Simulation summary

Calculations on an O atom (neighbours Ga at 1.84 Å (which has 4 O), Zn at 2.06 Å (5 O), In at 2.10 Å (5 O); 3.33 Å from the defect) at an O vacancy (charge +1; the missing O was bonded to 3 In and 1 Zn; nearest metals Zn at 1.8 Å, In at 2.2 Å, In at 2.4 Å, In at 2.5 Å and Zn at 3.0 Å) in amorphous InGaZnO4 with r2SCAN meta-GGA (remark: not checked against measurements; a learned potential made the glass; this form is never the stable one in HSE06) yield an A_iso(¹⁷O) of -32.5 MHz, a principal ¹⁷O hyperfine coupling constant of smallest magnitude of -22.6 MHz, a principal ¹⁷O HFCC (middle in magnitude) of -22.7 MHz and a ¹⁷O hyperfine coupling Azz (largest-magnitude principal value) of -52.2 MHz.